Calculated properties

Q: What does transition-state theory with Eckart tunneling on r²SCAN-D4//ωB97X-D3(BJ) give for gas-phase abstraction from Al(CH3)2Cl by CH3 to form Al(CH3)2 and CH3Cl?
A: The base-10 logarithm of the limiting high-pressure rate constant k∞ in cm³ molecule⁻¹ s⁻¹ at 100 °C is -33.3, the base-10 logarithm of the limiting high-pressure rate constant k∞ in cm³ molecule⁻¹ s⁻¹ at 200 °C is -28.3, the base-10 logarithm of the limiting high-pressure rate constant k∞ in cm³ molecule⁻¹ s⁻¹ at 300 °C is -25.2 and the base-10 logarithm of the limiting high-pressure rate constant k∞ in cm³ molecule⁻¹ s⁻¹ at 400 °C is -23.2.

Q: What does r²SCAN+rVV10 give for the band of the bend of NH bonded to Hf and Si (one mode per cell) at the reacting site after the step N-H* + Hf(NEtMe)4 → N-Hf(NEtMe)3* + HNEtMe on (101)-oriented alpha-cristobalite SiO2 with 4.9 surface NH2 sites per nm² (1.6 nm² per periodic cell) (remark: not checked against measurements; one of several forms of this termination; the product may have lower forms)?
A: The infrared intensity I⊥ (per cell, field perpendicular to the surface plane) is 94 km/mol.

Task: estimate the CCSD(T)//ωB97X-D3(BJ) result for the gas-phase dissociative electron attachment e⁻ + RuHF → RuH + F⁻ (remark: not checked against measurements; a ground state's spin is unsure).
Answer: thermochemical threshold at 0 K 1.15 eV

Q: What does r²SCAN+rVV10 give for the reaction B2H6(g) → BH3* + BH3(g) (dissociative adsorption; one BH3 stays on the Ge rest atom) at an adatom and the nearest rest atom (bare Ge and bare Ge) on unpassivated Ge(111)-2×2 surface with germanium adatoms (in-plane supercell area 1.66 nm²) (remark: this method missed its lab check on barriers; the products lie above the transition state; the saddle covers only part of the step)?
A: The activation energy from the adsorbed state is 0.33 eV, the TS energy vs. separated reactants is 0.04 eV and the overall energy barrier including desorption (largest rise from any state to a later one) is 1.18 eV.

Q: What does r²SCAN+rVV10//rev-vdW-DF2 give for the reaction SiClI2* → SiClI* + I* on Si-terminated NiSi2(111) (remark: the same calculation in rev-vdW-DF2 missed its lab check)?
A: The activation barrier relative to the adsorbed reactant is 0.68 eV.

Task: estimate the HSE06 result for polar orthorhombic (Pca21) Hf0.5Zr0.5O2 with Y on 6.25% of the cation sites and Ta on 6.25% of the cation sites (stress-free, one quasi-random Hf14Zr14Y2Ta2O64 cell) (remark: not checked against measurements).
Answer: theoretical bandgap energy (counting any defect levels) 5.4 eV

Task: estimate the RPBE//rev-vdW-DF2 result for atomic Ru adsorbed on Ru(10-15) (remark: the same calculation in rev-vdW-DF2 missed its lab check).
Answer: formation energy, Ru(s) reference 0.36 eV

Q: What does r²SCAN+rVV10 give for a surface O atom (bonded to H and 2 Al, and to Al of the adsorbate; donating 2 H bonds to O; 0.1 Å above the adsorbate-free surface's top heavy atom) beside intact adsorbed AlF3 on hydroxylated α-Al2O3(0001), with 15.3 bridging OH per nm² (coverage 0.73 per nm²)?
A: The O-H bond distance is 0.99 Å, the distance from O to its nearest bonded Al neighbour is 1.91 Å, the longest O–Al bond is 2.15 Å, the O–Al(ads) bond length is 1.82 Å and the min. donated HB length (H···O) is 1.98 Å.

Q: What does B2GP-PLYP-D3(BJ)//ωB97X-D3(BJ) give for the gas-phase dissociative electron attachment e⁻ + AlMe(OSiMe3) → AlMe + OSiMe3⁻ (remark: not checked against measurements)?
A: The thermochemical threshold at 0 K is 1.38 eV.

Task: estimate the r²SCAN+rVV10 result for a free-standing (111) slab of polar orthorhombic (Pca21) HfO2 with 5 cation layers (polar axis: c, supercell: 1×2, negative-to-positive face transfer: 1 O²⁻ per 90 Å²) (remark: the same calculation in HSE06 missed its lab check; the k-mesh can miss a band edge).
Answer: depth of the bulk valence band maximum below the vacuum level of the positive polar face 7.44 eV and IP (bulk VBM, P⁻ surface) 7.20 eV

Task: estimate the r²SCAN+rVV10 result for the reaction Si-O + HF → Si-F + H-O of one molecule with one Si-O bond in non-crystalline SiOₓ of composition x = 1.5 (Si44O66 cell) (for a representative 1.63 Å Si–O bond, attacked Si coordinated by 3 O and 1 Si, leaving O by 2 Si, Si–O–Si angle 137°) (remark: barely checked against measurements; the glass is a bond-switching model; probably about 0.2 eV too low, to judge by coupled cluster on molecules).
Answer: transition-state energy relative to the gas-phase molecule and pristine glass 0.92 eV and E_act with respect to the molecule's most favorable state next to the bond 1.50 eV

Q: What does r²SCAN with HSE06 band edges + a hydrogenic model with r²SCAN's band mass give for an interstitial Ag atom in zinc oxide (ZnO) (remark: a lower state may be missing; less sure for a partly filled d or f shell; the host's gap may be too narrow)?
A: The (+/0) donor level above the valence band is 2.51 eV and the (+/0) donor level below the conduction band is 0.03 eV.